Compound  Symmetry  Functional  Calculated E$_{gap}$ [eV]
In(TeO$_{3}$)Br  No. 14  HSE06 hybrid DFT  4.2